Simulation summary

Ca2Pt4CuSi3 (P-4m2, #115), neutral antisite copper on the platinum sublattice (site 3 of 3), 30-atom cell
functional: r²SCAN
mean outward relaxation of the nearest neighbours around the defect: -0.119 angstrom
largest atomic shift in the host crystal: 0.277 angstrom

(110) Ag9Cu surface (P4/m, #83), 18.0 Å film
functional: HISS
theoretical band gap Eg: 0.00 eV

CuNb2O6, (100) slab, about 11 Å thick (on the ordered crystal's own axes)
functional: N12
remark: not the ground state
conduction band minimum below the vacuum level: 5.70 eV

HfZr2Tl6Ga3 (Fmmm, #69)
functional: HSE
mean density of states in a window of roughly ±0.4 eV centred on EF: 0.291 states/eV per atom
maximum phonon frequency at Γ (simulation cell): 175.7 cm^-1
alloy formation enthalpy from the I4/mmm parent compounds ZrTl2Ga and HfTl2Ga: -0.502 meV per atom

CaSb2O4 (C2/m)
functional: r²SCAN+rVV10
theoretical band gap Eg: 3.04 eV

(110) ZrNbMn2 surface (Fm-3m, #225), 6.5 Å film
functional: MS-PBEl
work function: 4.02 eV

Cu8Al (I4/mmm, #139)
functional: r²SCAN-L
theoretical band gap Eg: 0.00 eV

ordered Cd0.2Zn0.8Te (Cm, #8)
functional: bond-order (force field)
frequency of the lowest Γ-point optical mode (negative values denote imaginary frequencies): 62.60 cm^-1